Calculated properties

When an extra Ag atom in organosilicate glass (SiCOH) with one methyl group to each Si (charge +1, mean over cells) is calculated with r2SCAN (remark: not checked against measurements; the glass is a bond-switching model; a lower path may be missing), the effective migration barrier over 10 Å, measured from the lowest site is 0.71 eV.
When the P63mc phase of AlN incorporating 1.3×10²¹ Se atoms per cm³ in place of 2.78% of its N atoms (periodic array of neutral dopants, at the undoped r2SCAN lattice, site symmetry m, no spin-orbit coupling) is calculated with r2SCAN (remark: not checked against measurements; one dopant per cell can't show mixed charge states), the no. of free carriers per dopant (host conduction or valence band) is 0.00.